DFT results

According to r2SCAN with semicore states, an O atom (bonded to 1 Ga and 2 Zn at 1.84 to 1.92 Å) in amorphous InGaZnO4 (cooled at 270 K/ps) (defect-free, quenched sample 2) (remark: such values missed their lab check; a learned potential made the glass) has a C_Q(¹⁷O) of 4.94 MHz.
According to r²SCAN, an O atom (bonded to 4 Zn; 3.81 Å from the defect) at interstitial H (charge -1; as a hydroxyl; nearest metals Ga at 2.3 Å, Zn at 2.4 Å, Ga at 2.7 Å, Ga at 2.8 Å and Zn at 2.9 Å) in amorphous Ga-Zn-O with Ga:Zn = 1:2 (remark: such values missed their lab check; a learned potential made the glass; metals trap two of the electrons, and in HSE06 such forms are almost never as stable as charge +1) has a C_Q(¹⁷O) of -2.71 MHz and a quadrupole asymmetry parameter η of 0.89.
According to HSE06 on r2SCAN geometries, an O atom (bonded to 2 Ga at 1.79 Å) in amorphous Ga-Zn-O with Ga:Zn = 5:1 (defect-free, melt-quenched sample 2) (remark: such values missed their lab check; a learned potential made the glass) has a C_Q(¹⁷O) of -5.63 MHz.
According to HSE06 on r2SCAN geometries, an O atom (bonded to 2 In, 1 Ga and 1 Zn at 1.89 to 2.37 Å) in amorphous oxide with a metal composition of In:Ga:Zn = 1:1:4 (defect-free, melt-quenched sample 3) (remark: such values missed their lab check; a learned potential made the glass) has a C_Q(¹⁷O) of -1.69 MHz.
According to r²SCAN, an O atom (bonded to 2 In, 1 Ga and 1 Zn; 3.00 Å from the defect) at an O vacancy holding two H (charge 0; as two H on metals; the missing O was bonded to 1 Ga and 3 Zn; nearest metals Zn at 1.7 Å, Zn at 1.9 Å, Zn at 1.9 Å, Ga at 2.4 Å and In at 3.5 Å) in amorphous oxide with a metal composition of In:Ga:Zn = 1:2:1 (remark: such values missed their lab check; a learned potential made the glass; includes a lasting rearrangement of the glass) has a C_Q(¹⁷O) of 2.81 MHz and a quadrupole asymmetry parameter η of 0.50.
According to LAK on r2SCAN geometries, an O atom (bonded to 1 In, 1 Ga and 1 Zn; to 1 Ga and 2 Zn without the defect; 2.57 Å from the defect) at an O vacancy (charge +2; the missing O was bonded to 2 In, 1 Ga and 1 Zn; nearest metals In at 2.2 Å, Ga at 2.3 Å, In at 2.3 Å, Zn at 2.9 Å and Zn at 3.4 Å) in amorphous oxide with a metal composition of In:Ga:Zn = 2:1:3 (remark: such values missed their lab check; a learned potential made the glass; includes a lasting rearrangement of the glass) has a C_Q(¹⁷O) of 4.86 MHz.
At the r²SCAN level, an O atom (bonded to 3 In and 1 Zn at 1.98 to 2.33 Å) in amorphous In-Zn-O with In:Zn = 1:1 (defect-free, melt-quenched sample 2) (remark: such values missed their lab check; a learned potential made the glass) shows a C_Q(¹⁷O) of -2.60 MHz and a quadrupole asymmetry parameter η of 0.87.
At the LAK on r2SCAN geometries level, an O atom (bonded to 4 In; 3.54 Å from the defect) at interstitial H (charge +1; as a hydroxyl; nearest metals In at 2.3 Å, In at 2.6 Å, In at 2.7 Å, In at 2.7 Å and Ga at 3.0 Å) in amorphous oxide with a metal composition of In:Ga:Zn = 2:2:1 (remark: such values missed their lab check; a learned potential made the glass; includes a lasting rearrangement of the glass) shows a C_Q(¹⁷O) of 1.41 MHz.
At the r2SCAN with semicore states level, an O atom (bonded to 2 In and 2 Zn at 2.04 to 2.28 Å) in amorphous oxide with a metal composition of In:Ga:Zn = 4:1:1 (defect-free, melt-quenched sample 1) (remark: such values missed their lab check; a learned potential made the glass) shows a C_Q(¹⁷O) of 1.76 MHz.
According to r²SCAN, an O atom (bonded to 4 Zn; 3.12 Å from the defect) at an O vacancy (charge +2; the missing O was bonded to 2 Ga and 1 Zn; nearest metals Ga at 2.1 Å, Zn at 2.4 Å, Zn at 3.1 Å, Ga at 3.2 Å and Zn at 3.5 Å) in amorphous oxide with a metal composition of In:Ga:Zn = 1:1:2 (remark: such values missed their lab check; a learned potential made the glass) has a C_Q(¹⁷O) of -2.67 MHz and a quadrupole asymmetry parameter η of 0.60.
At the r²SCAN level, an O atom (bonded to 1 In and 2 Ga; 2.50 Å from the defect) at interstitial H (charge +1; as a hydroxyl; nearest metals Ga at 2.4 Å, In at 2.5 Å, Ga at 2.5 Å, In at 2.5 Å and In at 2.6 Å) in amorphous In-Ga-O with In:Ga = 3:1 (remark: such values missed their lab check; a learned potential made the glass; the structure isn't a minimum in HSE06) shows a C_Q(¹⁷O) of 5.14 MHz and a quadrupole asymmetry parameter η of 0.29.
According to HSE06 on r2SCAN geometries, an O atom (bonded to 4 Ga; 3.82 Å from the defect) at an O vacancy (charge 0; the missing O was bonded to 2 Ga; nearest metals Ga at 1.3 Å, Ga at 1.6 Å, Ga at 3.0 Å, Ga at 3.5 Å and Ga at 3.7 Å) in amorphous Ga₂O₃ (remark: such values missed their lab check; a learned potential made the glass; includes a lasting rearrangement of the glass) has a C_Q(¹⁷O) of -3.48 MHz.
At the LAK on r2SCAN geometries level, an O atom (bonded to 2 Ga and 2 Zn; 3.00 Å from the defect) at an O vacancy (charge 0; the missing O was bonded to 1 In, 2 Ga and 1 Zn; nearest metals Ga at 1.6 Å, Ga at 1.7 Å, Zn at 1.8 Å, In at 2.8 Å and Ga at 3.2 Å) in amorphous oxide with a metal composition of In:Ga:Zn = 1:3:6 (remark: such values missed their lab check; a learned potential made the glass) shows a C_Q(¹⁷O) of 2.67 MHz.
At the r²SCAN level, an O atom (bonded to 1 In and 3 Zn; 3.43 Å from the defect) at interstitial H (charge -1; as a hydroxyl; nearest metals Zn at 2.0 Å, Zn at 2.2 Å, Zn at 2.6 Å, In at 2.6 Å and Zn at 2.7 Å) in amorphous In-Zn oxide (In:Zn = 1:3) (remark: such values missed their lab check; a learned potential made the glass; it may ionize in a larger cell; metals trap two of the electrons, and in HSE06 such forms are almost never as stable as charge +1) shows a C_Q(¹⁷O) of -2.29 MHz and a quadrupole asymmetry parameter η of 0.41.
At the r²SCAN level, an O atom (bonded to 2 In and 1 Ga; 3.18 Å from the defect) at an O vacancy holding one H (charge -1; as H on metal; the missing O was bonded to 3 In and 1 Zn; nearest metals In at 1.9 Å, In at 2.2 Å, In at 2.2 Å, In at 2.4 Å and Zn at 2.9 Å) in amorphous In-Ga-Zn oxide (In:Ga:Zn = 4:2:3) (remark: such values missed their lab check; a learned potential made the glass; it may ionize in a larger cell; metals trap two of the electrons, and in HSE06 such forms are almost never as stable as charge +1) shows a C_Q(¹⁷O) of 4.00 MHz and a quadrupole asymmetry parameter η of 0.73.
At the HSE06 on r2SCAN geometries level, an O atom (bonded to 3 In and 1 Zn; 3.23 Å from the defect) at interstitial H (charge -1; as a hydroxyl; nearest metals In at 2.6 Å, In at 2.7 Å, In at 3.0 Å, In at 3.0 Å and In at 3.1 Å) in amorphous oxide with a metal composition of In:Ga:Zn = 3:1:2 (remark: such values missed their lab check; a learned potential made the glass; the structure isn't a minimum in HSE06; it may ionize in a larger cell; metals trap two of the electrons, and in HSE06 such forms are almost never as stable as charge +1; includes a lasting rearrangement of the glass) shows a C_Q(¹⁷O) of 3.27 MHz.